Simulation summary

Q: What does DFT-PBEsol give for wurtzite-structure AlN containing 8.33 at.% indium and 8.33 at.% lutetium relative to total cations (stress-free, one Al40In4Lu4N48 SQS, homogeneous ferroelectric reversal along the path through the layered-hexagonal nonpolar reference) (remark: the same calculation in r2SCAN+rVV10 missed its lab check; real films switch at far lower fields)?
A: The Ec,int from the path's maximum slope, forward direction is 26.8 MV/cm and the intrinsic coercive field from max. dE/dP along the path, backward switching is 26.0 MV/cm.

Task: estimate the DFT-r2SCAN result for TaAl3 (I4/mmm) (TiAl3-type (D022) structure, pulled in tension along [001] under a constant hydrostatic pressure of 8 GPa, other stresses allowed to relax, with stress and strain zeroed at the pressurized state) (remark: not checked against measurements; in r2SCAN an instability sets in before the peak).
Answer: tensile σ_ideal (first true-stress peak) 42.0 GPa and engineering tensile strain at peak stress 27.5 %

Task: estimate the DFT-r2SCAN result for α-Ga2O3:Ti (R-3c) with Ti_Ga on 3.12% of Ga sites, 1.3×10²¹ cm⁻³ (neutral dopants repeated periodically, r2SCAN lattice constants of the undoped host, site symmetry 1, SOC neglected) (remark: not checked against measurements; another form is close in energy, and other methods may prefer it; dopant states pin the Fermi level, so the carrier count is an estimate).
Answer: Fermi level position above the conduction band edge of the undoped host in the rigid-band approximation (RBA) at the same electron count 0.161 eV and density of states at EF with the host bands unperturbed and EF shifted to give the same electron concentration 3.8e+20 per eV per cm³

Task: estimate the r²SCAN+rVV10 result for the reaction S-H* + InMe3 → S-InMe2* + CH4 (first ligand exchange) on sphalerite-type ZnS(110) carrying one H2S per surface Zn atom, one in three dissociated to SH and H (1.22 nm² slab cell) (remark: not checked against measurements).
Answer: precursor-state adsorption energy before reaction (negative = bound) -0.90 eV, E(separated products) − E(separated reactants) -2.67 eV, E(adsorbed products) − E(separated reactants), before desorption -2.86 eV and product desorption energy 0.19 eV

Task: estimate the DFT-PBEsol result for the band of the bend of SiH bonded to three Rh (2 modes per cell) at the reacting site before the step SiH3* → SiH2* + H* (earlier: SiH4 dissociates at its bond to H) on clean Rh(111) (lateral cell size 1.0 nm²) (remark: such values missed their lab check in r2SCAN+rVV10; two H had left the Si atom beforehand, which the equation doesn't show).
Answer: intensity-weighted band centre (harmonic) 494 cm⁻¹

Q: What does r²SCAN+rVV10 give for HfCp(NMe2)3 adsorbed on α-cristobalite SiO2(101) with 4.9 F per nm² (molecularly adsorbed at 0.61 per nm²) (remark: not checked against measurements)?
A: The ΔE_ads (negative means binding) is -0.65 eV.

Task: estimate the transition-state theory with Eckart tunneling on r²SCAN-D4//ωB97X-D3(BJ) result for the protolytic elimination of CH4 from Ta(CH3)Cl2I2 + HI to form TaCl2I3 in the gas phase (remark: the same calculation in ωB97M-V missed its lab check on rates).
Answer: log10 of the bimolecular rate constant in cm³/(molecule·s) at 100 °C (high-pressure limit) -19.2, log10 of the bimolecular rate constant in cm³/(molecule·s) at 200 °C (high-pressure limit) -18.2, log10 of the bimolecular rate constant in cm³/(molecule·s) at 300 °C (high-pressure limit) -17.6 and log10 of the bimolecular rate constant in cm³/(molecule·s) at 400 °C (high-pressure limit) -17.1

Task: estimate the DFT-HSE06 result for a substitutional Mo impurity at the Al site in alpha-Al2O3 (R-3c) (charge +2, spin 1/2, about C1 symmetry, nucleus: O with 3 Al at 1.89 to 2.07 Å and 1 Mo at 2.02 Å, 2.02 Å from the atom with the most spin).
Answer: isotropic ¹⁷O HFCC -3.81 MHz, uniaxial hyperfine constant b of the oxygen-17 nucleus (A∥ = a + 2b) -6.35 MHz, CQ(¹⁷O) 3.11 MHz, electric field gradient asymmetry parameter 0.11, spin-up minus spin-down electron count in the atom's Voronoi cell 0.041 electrons and atomic s spin population ρs (PAW sphere) 0.001 electrons

Q: What does harmonic transition-state theory on r²SCAN+rVV10//rev-vdW-DF2 give for MoO2Br2* → MoOBr2* + O* on I-precovered, Si-terminated tetragonal MoSi2(112) (5.6 I/nm²) (simulation cell of 1.24 nm² in the surface plane) (remark: the same calculation in rev-vdW-DF2 missed its lab check on clean surfaces' barriers; the barrier may be too high, as the path starts above the reactants' lowest state; the surface itself rearranges; the layer rearranges into a higher form than its reference, and a lower one may exist; the search may have missed a lower arrangement of the layer; may be too fast, as any rise to the separated fragments isn't counted)?
A: The base-10 logarithm of the reaction probability per incident gas molecule at 300 °C, if not blocked by the layer is 0.0.

Task: estimate the HISS result for the arsenic vacancy with 2 added fluorine atoms near the interface of Al2O3 on Ga-terminated GaAs(001) (1.7 Å into GaAs from interface 1 (cation-terminated top (001) face of GaAs, in contact with Al2O3)) (remark: one site in one model; the same calculation in HSE06 missed its lab check).
Answer: energy of the +1/-1 transition level relative to the valence-band edge of GaAs 1.12 eV

Q: What does ωB97M-V/SMD//B3LYP-D4 give for the oxidation of the Si–H bond in the SiGe cluster model SiH(GeH3)(OH)–H by HO2⁻ in water (reactants plus 3 explicit H2O, etchant conc. 1 M, multistep oxidative route) (remark: this method missed its lab check; probably too high, as this functional overestimates saddles with a long O-O bond)?
A: The electronic energy of transition state 2 with respect to the isolated reactants, H-O formation, Si-H cleavage, O-O cleavage and H transfer is -5.5 kJ/mol.

Task: estimate the DFT-r2SCAN result for near-interfacial interstitial C in a stack of nitrided SiO2 on the polar faces of 4H-SiC (1.2 Å into the amorphous SiO2 from interface 1, the Si face, (0001), of 4H-SiC against nitrided SiO2, bonded to 1 C + 1 H at charge +2, bonded to 1 C + 1 H + 2 Si at charge -2) (remark: one site in one model; the defect moves or rebonds away from this site; not converged with the cell's size; the same calculation in HSE06 missed its lab check).
Answer: effective correlation energy U_eff at charge state +1 0.31 eV

Task: estimate the LAK on r²SCAN geometries result for an O atom (bonded to 2 In and 1 Ga; 2.82 Å from the defect) at interstitial H (charge -1; as a hydroxyl; nearest metals Ga at 2.4 Å, In at 2.7 Å, In at 2.7 Å, In at 2.9 Å and In at 3.1 Å) in amorphous In-Ga-Zn oxide (In:Ga:Zn = 4:1:1) (remark: such values missed their lab check; a learned potential made the glass; metals trap two of the electrons, and in HSE06 such forms are almost never as stable as charge +1; includes a lasting rearrangement of the glass).
Answer: ¹⁷O quadrupolar coupling constant C_Q 4.76 MHz

Task: estimate the r²SCAN on r²SCAN+rVV10 geometries result for intact adsorbed CF3COOH on OH-terminated m-ZrO2(-111) (4.5 bridging OH nm⁻²) (coverage 0.75 × 10¹⁴ cm⁻²) (remark: at best metastable, as a reacted form is lower; a bond of the surface opens).
Answer: adsorbate-induced VL shift vs. the surface before adsorption 0.44 eV

Task: estimate the optB88-vdW on rev-vdW-DF2 geometries result for an ordered monolayer of the phosphonic acid C18H39O3P (R-PO(OH)2 → RPO3H* + ½ H2, R = octadecyl) on bare Cu(110) (3.72 molecules per nm², 1 per cell) (remark: not checked against measurements; a thicker slab binds a little more weakly).
Answer: ΔE_rxn per molecule (vs uncoated surface + gas, negative if favourable) -4.04 eV

Task: estimate the rev-vdW-DF2//r²SCAN+rVV10 result for Zr(NEtMe)4 adsorbed on bare InP(110) (coverage 0.51 per nm², intact) (remark: the same calculation in r2SCAN+rVV10 missed its lab check).
Answer: ΔE_ads (negative means binding) -1.70 eV

Task: estimate the HSE06 on r²SCAN geometries result for a Zn atom (bonded to 4 O; 3.18 Å from the defect) at interstitial H (charge +1; as a hydroxyl; nearest metals Zn at 2.4 Å, Zn at 2.5 Å, In at 2.7 Å, In at 2.7 Å and Zn at 3.0 Å) in amorphous In-Zn mixed oxide with a molar In-to-Zn ratio of 1:2 (remark: such values missed their lab check; a learned potential made the glass).
Answer: zinc-67 quadrupolar coupling C_Q -23.7 MHz

Task: estimate the DFT-r2SCAN result for a Zn atom (with a share of the trapped electrons; neighbours O at 1.98, 1.98 and 2.00 Å; nearest metal In at 2.82 Å; 3.89 Å from the defect) at interstitial H (charge -1; as a hydroxyl; nearest metals Zn at 2.4 Å, Zn at 2.7 Å, Zn at 2.7 Å, In at 2.8 Å and In at 2.9 Å) in amorphous In-Zn mixed oxide with a molar In-to-Zn ratio of 1:3 (remark: such values missed their lab check; a learned potential made the glass; it may ionize in a larger cell; metals trap two of the electrons, and in HSE06 such forms are almost never as stable as charge +1; includes a lasting rearrangement of the glass).
Answer: zinc-67 quadrupolar coupling C_Q 20.3 MHz and quadrupolar asymmetry parameter ηQ 0.64

Task: estimate the HSE06 on r²SCAN geometries (VASP) result for Ti on B's site at the coherent twin boundary on (111) in BP (F-43m) (rotation-type twin, total supercell charge +1) (remark: not checked against measurements; uncertain by about 0.005 eV from the potential step across the fault).
Answer: dopant segregation energy at the site closest to the fault plane, taken from the side of the polar fault with the lower dopant energy, negative values meaning segregation is favored 0.187 eV and dopant segregation energy at the most favorable site near the fault, taken from the side of the polar fault with the lower dopant energy, negative values meaning segregation is favored -0.258 eV

Q: What does PBEsol ΔSCF on r²SCAN+rVV10 geometries give for a surface N atom (bonded to 2 H and Hf, and to Cl of the adsorbate; 0.5 Å above the adsorbate-free surface's top heavy atom) beside intact adsorbed Cl2 on aminated monoclinic HfO2(001), with 3.8 bridging NH2 and 3.8 bridging OH per nm² (coverage 0.95 per nm²) (remark: its lab check passed, but had no case like this; the surface is metastable, as it has a lower form; at best metastable, as a reacted form is lower; a bond of the surface opens)?
A: The N 1s BE (vs. E_vac of the adsorbate-free surface, one-point calibration to experiment) is 402.97 eV.

Task: estimate the DFT-HSE06 result for a Zn atom (bonded to 4 O at 1.92 to 2.08 Å; 4.5 Å from the defect's centre; 1.4 Å into the amorphous SiO2 from the interface) at an O vacancy with added N (charge +5; 2.1 Å into the amorphous InGaZnO4 from the interface) in a stack of amorphous SiO2 on amorphous InGaZnO4 (remark: one small model of the interface; includes a wider rearrangement of the stack; an unsure alignment; atoms move off their sites; the passivant doesn't stay bonded at the defect).
Answer: ground-state intrinsic atomic orbital (IAO) charge on the zinc atom 1.55 e

Q: What does r²SCAN on HSE06 geometries give for N on O's site next to Sn on Ga's site in beta-Ga2O3 (C2/m) (charge +1, spin 1/2, on the Ga site with 6 O at a mean 2.00 Å and the O site with 3 Ga at a mean 1.87 Å, about Cs symmetry, nucleus: Ga with 3 O at 1.82 to 1.85 Å and 1 N at 1.89 Å, 1.89 Å from the atom with the most spin, mean of 2 alike) (remark: the isotropic part lacks core polarization; in a test radical the isotropic part was over 25% off the all-electron value)?
A: The A_iso(⁶⁹Ga) is -112 MHz and the dipolar hyperfine coupling T(⁶⁹Ga) (A∥ = A_iso + 2T) is 2.54 MHz.

Task: estimate the harmonic transition-state theory on optB88-vdW//rev-vdW-DF2 result for bond cleavage in CH3CH2I* yielding CH2CH2I* and H* on the (111) facet of Ir after preadsorption of 1.9 C5H4Et per nm² (simulation cell of 1.61 nm² in the surface plane) (remark: the same calculation in rev-vdW-DF2 missed its lab check on clean surfaces' barriers; further bonds break past the saddle).
Answer: log10 of the rate constant of the forward reaction in s⁻¹ at 200 °C 9.9, log10 of the rate constant of the forward reaction in s⁻¹ at 300 °C 10.4, log10 of the rate constant of the forward reaction in s⁻¹ at 400 °C 10.8 and log10(k_rev/s⁻¹) at 300 °C, per site at unit coverages 11.2

Task: estimate the ωB97M-V//ωB97X-D3(BJ) result for gaseous TeH(NiPr2) (name: (diisopropylamido)hydridotellurium) (remark: not checked against measurements; the ion is at best metastable).
Answer: adiabatic ionisation energy 7.14 eV

Q: What does LAK on r²SCAN geometries give for an O atom (bonded to 1 In and 2 Ga; 2.68 Å from the defect) at interstitial H (charge -1; as H on metal; nearest metals Ga at 1.6 Å, Ga at 2.2 Å, Ga at 2.6 Å, In at 2.8 Å and Ga at 3.1 Å) in amorphous In-Ga mixed oxide with a molar In-to-Ga ratio of 1:2 (remark: such values missed their lab check; a learned potential made the glass; usually not the lowest form at this charge)?
A: The ¹⁷O quadrupolar coupling constant C_Q is 4.60 MHz.

Task: estimate the LDA on r²SCAN+rVV10 geometries result for Sc dopant on the Hf site at the 180° (010) domain wall in orthorhombic Pca2_1 Hf0.5Zr0.5O2 (wall preserving the tetragonal pattern and polar-layer registry, alternating cation layers stacked along c, defect of charge -1 at (0, 0, 0) in the nonpolar parent cell, one per 53 Å² of wall, oxygen shifting only within its metal tetrahedron as the wall advances) (remark: not checked against measurements; uncorrected for its images' field, which can attract the wall; may be far too low, as this method favours a form midway through the step).
Answer: energy barrier for the domain wall to step through the defect in the easier direction 0.033 eV and activation energy for the domain wall to step through the defect (harder direction) 0.168 eV

Q: What does LAK on r²SCAN geometries give for an In atom (bonded to 5 O; 3.06 Å from the defect) at an O vacancy with one H 2.6 Å away (charge -1; as H on metal; the missing O was bonded to 4 In; the metals nearest to the vacant site are In at 1.8 Å, In at 2.1 Å, In at 2.3 Å, In at 3.0 Å and In at 3.9 Å) in glassy In2O3 (remark: such values missed their lab check, which had only other elements; a learned potential made the glass; it may ionize in a larger cell; metals trap two of the electrons, and in HSE06 such forms are almost never as stable as charge +1; the sign means little, as η is near 1)?
A: The ¹¹⁵In C_Q is -171 MHz.

Task: estimate the DFT-HSE06 result for an N vacancy near the interface of HfO2 on GaN(0001) (4.1 Å into the GaN from interface 1, the Ga face, (0001), of GaN against HfO2, at a site bonded to 4 Ga) (remark: one site in one model; this method missed its lab check).
Answer: isotropic part of the 69Ga hyperfine tensor at the atom with the largest spin, charge state 0 859.6 MHz

Q: What does ωB97M-V/SMD//B3LYP-D4 give for the second intermediate along the pathway by which HF breaks the Si–O bond of Si(OH)2F-OSi(OH)3 (a cluster representing SiO2) in water (1 further explicit water, etchant at 1 mol/L, associative path; at this point: adduct)?
A: The Wiberg bond order between the central Si and the leaving O is 0.68, the central Si atomic charge (IAO) is 2.00 e and the IAO atomic charge on the departing O atom is -1.03 e.

Q: What does DFT-PBEsol give for nonpolar layered hexagonal Al0.75Sc0.25N with its layers held flat and silicon substituting for 8.33% of the cations and carbon for 8.33% of the anions (zero stress, one Al32Sc12Si4C4N44 special quasirandom structure (SQS)) (remark: the same calculation in HSE06 missed its lab check)?
A: The theoretical electronic band gap (counting any defect levels) is 1.4 eV.

Q: What does PBEsol on r²SCAN+rVV10 geometries give for an unsupported (111) nanosheet comprising 6 cationic layers of orthorhombic Pca21-HfO2 (c-polarized, +P face with 1 extra OH⁻ and −P face with 1 extra H⁺, doped 2 Gd for Hf with 1 O vacancy per 45 Å² cell, dopants at the +P surface) (remark: not checked against measurements; includes a lasting rearrangement of the host)?
A: The energy of solution of bixbyite Gd2O3 with formation of monoclinic HfO2 is -0.924 eV per Gd.

Q: What does r²SCAN+rVV10//rev-vdW-DF2 give for the reaction Mo(PhEt)2* → Mo(PhEt)* + PhEt* on Mo(321) precovered with 0.6 PhEt per nm² (1.67 nm² cell, PhEt: ethylbenzene) (remark: the same calculation in rev-vdW-DF2 missed its lab check on clean surfaces' barriers; any barrier to entering the layer is left out)?
A: The apparent activation barrier, referenced to the gas-phase reactant is -5.66 eV.